Simulation summary

diffusion of the pair of substitutional C and a vacancy on Si sites along the (103)[010] symmetric tilt grain boundary in C11b WSi2 by RPBE (remark: not checked against measurements) => ΔE_seg (reference: same defect in bulk WSi2, negative = segregation favored) -2.32 eV